Computed values

According to vdW-DF2, Rb2Ra2SO2 in C2/m (remark: doubtful) has a harmonic average of the effective mass of holes over crystal directions of 1.374 m0.
According to OFR2, Ag₃K₃Sb₂ in #166 has a harmonic average of the effective mass of holes over crystal directions of 0.550 m0.
According to DFT-HSE06, Mg3CoMn6O16 in P3m1 (remark: not the ground state; doubtful) has a harmonic average of the effective mass of holes over crystal directions of 4.395 m0.
At the DFT-PBEsol level, CsIrS2 in P-3m1 shows a harmonic average of the effective mass of holes over crystal directions of 0.883 m0, a G_H of 42.06 GPa, a Young's modulus E in the Hill approximation of 106.9 GPa, a C11 of 158.1 GPa and a C12 of 52.99 GPa.